Within r2SCAN+rVV10, NaInSnTe4 in I-4 is found to have a ρ of 4.77 g cm⁻³, an energy relative to competing phases of 46 meV atom⁻¹ and a cohesive energy of the solid of 2.92 eV/atom.
Within DFT (r2SCAN), ThFeSi in No. 129 is found to have a ρ of 9.12 g cm⁻³, an energy relative to competing phases of 3 meV atom⁻¹, a cohesive energy of the solid of 5.60 eV/atom and a N(EF) of 0.58 per eV per atom.
Within DFT (r2SCAN), defect chalcopyrite mercury gallium telluride is found to have a ρ of 6.17 g cm⁻³, an energy relative to competing phases of -20 meV atom⁻¹ and a cohesive energy of the solid of 2.55 eV/atom. Experimentally, HgGa2Te4 (I-4) has a density of 6.42 g/cm³ (direct experimental density, not x-ray).
CsCdF3 (cesium cadmium fluoride) in No. 194 was studied in DFT (r2SCAN), where its ρ equals 4.88 g cm⁻³, its energy relative to competing phases equals 102 meV atom⁻¹ and its cohesive energy of the solid equals 3.51 eV/atom. Measurements on CsCdF3 (perovskite (cubic), Pm-3m) find a density of 5.639 g/cm³ (298 K, X-ray).
Within DFT (r2SCAN), LiRhS2 in R-3m is found to have a ρ of 4.54 g cm⁻³, an energy relative to competing phases of 47 meV atom⁻¹ and a cohesive energy of the solid of 4.16 eV/atom.
BaBi in No. 194 was studied in DFT (PBE), where its ρ equals 6.27 g cm⁻³, its energy relative to competing phases equals 9 meV atom⁻¹, its cohesive energy of the solid equals 3.10 eV/atom and its N(EF) equals 0.41 per eV per atom.
In2SnGeSe2 in R3m was studied in r2SCAN+rVV10, where its ρ equals 5.45 g cm⁻³ and its cohesive energy of the solid equals 3.45 eV/atom.
TlSb(PO4)2 in No. 147 was studied in DFT (r2SCAN), where its ρ equals 4.89 g cm⁻³, its energy relative to competing phases equals -24 meV atom⁻¹ and its cohesive energy of the solid equals 4.83 eV/atom.
Within r2SCAN+rVV10, CaGa2I4 in No. 12 is found to have a ρ of 4.56 g cm⁻³, an energy relative to competing phases of 57 meV atom⁻¹ and a cohesive energy of the solid of 2.97 eV/atom.
Ba(OH)F in No. 44 was studied in r2SCAN+rVV10, where its ρ equals 4.52 g cm⁻³, its energy relative to competing phases equals 57 meV atom⁻¹ and its cohesive energy of the solid equals 4.84 eV/atom.
Hf3Tc3ZnGe2 in P-62m was studied in DFT (r2SCAN), where its ρ equals 11.72 g cm⁻³, its energy relative to competing phases equals 106 meV atom⁻¹, its cohesive energy of the solid equals 5.77 eV/atom and its N(EF) equals 0.64 per eV per atom.
Within r2SCAN+rVV10, HgCdGeTe4 in I-4 is found to have a ρ of 6.51 g cm⁻³, an energy relative to competing phases of -1 meV atom⁻¹ and a cohesive energy of the solid of 2.53 eV/atom.